compound & system & method & remark & net Bader charge of the reacting Cu atom at the TS [e] & net Bader charge of the reacting Si atom at the TS [e] \\
\hline
bare Cu(111) slab & reaction [C6H6N]* + Si(NCO)4 → NCO* + [C6H6N]Si(NCO)3 at a full inhibitor layer of aniline (bound by aniline → C6H6N* + ½ H2; 5.4 per nm²), less one molecule per cell,, supercell area of 1.48 nm² & r2SCAN+rVV10 & an inhibitor lifts off the surface, over an unknown barrier; an unconfirmed saddle; its electronic state is in doubt & -0.03 & 3.29 \\